Calculated properties

Within r²SCAN, V substituting for Ni in amorphous Ni55W45 (site-averaged) (remark: this method missed its lab check; a learned potential made the glass; only 1 site gave a value; sites were chosen for an easy hop of the host's atom) is found to have a vacancy-assisted diffusion activation energy measured from the Ni self-diffusion value (difference of migration barriers, less the binding to the vacancy) of -0.17 eV.